DFT results

| Compound | Case | Theory | Remark | Result |
|---|---|---|---|---|
| gaseous GaMe(OSiMe3) | name: methyl(trimethylsiloxo)gallium | B2GP-PLYP-D3(BJ)//ωB97X-D3(BJ) | not checked against measurements | ionization energy without geometry relaxation 7.45 eV; adiabatic ionization energy (AIE) 6.25 eV; EA (vertical) 1.06 eV; EA_ad 1.54 eV; vertical detachment energy (VDE) of the anion 1.90 eV |
| gaseous BClBr2 | name: dibromochloroborane | ωB97M-V//ωB97X-D3(BJ) | - | ionization energy without geometry relaxation 10.76 eV; adiabatic ionization energy (AIE) 10.43 eV |
| gaseous SnCl2(OtBu) | name: (tert-butoxo)dichlorotin | B2GP-PLYP-D3(BJ)//ωB97X-D3(BJ) | not checked against measurements | ionization energy without geometry relaxation 8.82 eV; EA (vertical) 2.91 eV; EA_ad 3.77 eV; vertical detachment energy (VDE) of the anion 4.40 eV |
| gaseous WF2Cl2 | name: dichlorodifluorotungsten | ωB97M-V//ωB97X-D3(BJ) | not checked against measurements | ionization energy without geometry relaxation 8.76 eV; adiabatic ionization energy (AIE) 8.31 eV; EA (vertical) 1.22 eV; EA_ad 2.61 eV |
| gaseous FeCl(CO)2 | name: dicarbonylchloroiron | PBE0-D3(BJ)//ωB97X-D3(BJ) | not checked against measurements; a ground state's spin is unsure | ionization energy without geometry relaxation 8.30 eV; adiabatic ionization energy (AIE) 7.87 eV; EA (vertical) 1.60 eV; EA_ad 2.05 eV |
| gaseous CpH | name: cyclopentadiene | ωB97M-V//ωB97X-D3(BJ) | - | ionization energy without geometry relaxation 8.51 eV; adiabatic ionization energy (AIE) 8.29 eV |
| gaseous Ru(CO)3(PH3) | name: tricarbonyl(phosphine)ruthenium | PBE0-D3(BJ)//ωB97X-D3(BJ) | not checked against measurements | ionization energy without geometry relaxation 7.77 eV; adiabatic ionization energy (AIE) 6.91 eV; EA (vertical) 0.89 eV; EA_ad 1.47 eV; vertical detachment energy (VDE) of the anion 2.41 eV |
| gaseous SnF3 | name: tin trifluoride | B2GP-PLYP-D3(BJ)//ωB97X-D3(BJ) | not checked against measurements | ionization energy without geometry relaxation 11.21 eV; adiabatic ionization energy (AIE) 10.16 eV; EA (vertical) 3.55 eV; EA_ad 4.19 eV; vertical detachment energy (VDE) of the anion 4.67 eV |
| gaseous MoCpCl2 | name: dichloro(cyclopentadienyl)molybdenum | r2SCAN-D4//ωB97X-D3(BJ) | not checked against measurements | ionization energy without geometry relaxation 7.39 eV; adiabatic ionization energy (AIE) 7.11 eV; EA (vertical) 1.40 eV; EA_ad 1.62 eV; vertical detachment energy (VDE) of the anion 1.78 eV |
| gaseous GeCl3(NHMe) | name: trichloro(methylamino)germane | B2GP-PLYP-D3(BJ)//ωB97X-D3(BJ) | not checked against measurements | ionization energy without geometry relaxation 9.86 eV; adiabatic ionization energy (AIE) 9.05 eV; EA_ad 1.38 eV; vertical detachment energy (VDE) of the anion 3.21 eV |
| gaseous AlMe2(CH2tBu) | name: dimethyl(neopentyl)aluminium | r2SCAN-D4//ωB97X-D3(BJ) | this method's mean absolute error is over its lab check's limit | ionization energy without geometry relaxation 8.65 eV |
| gaseous MoHF | name: fluorohydridomolybdenum | CCSD(T)//ωB97X-D3(BJ) | not checked against measurements | ionization energy without geometry relaxation 8.66 eV; adiabatic ionization energy (AIE) 8.59 eV; EA_ad 1.34 eV; vertical detachment energy (VDE) of the anion 2.23 eV |